Simulation summary

r2SCAN meta-GGA gives SrCuBi (R3m, rhombohedral) a formation energy from the elements of -0.6 eV atom⁻¹.

rev-vdW-DF2 predicts that Hg4Se3S (Pm) has a formation energy from the elements of -0.1 eV atom⁻¹.